First-principles data

Compound, Symmetry, System, Theory, Remark, Strain perpendicular to the (001) plane [%]
CsAgF3 perovskite, I4/mcm, under biaxial strain of +4.5% in the (001) plane, DFT-PBE, doubtful, -1.989
Ba2TiSnO6, P4mm, -1% biaxial strain in the (001) plane, DFT-PBE, -, 0.951
ordered In0.5Al0.5Sb, I-42d, under biaxial strain of +2% in the (001) plane, DFT-PBEsol, -, -2.134
ordered Hf0.25Zr0.75O2, P-4m2, under biaxial strain of +1.6% in the (001) plane, DFT-PBE, -, -0.584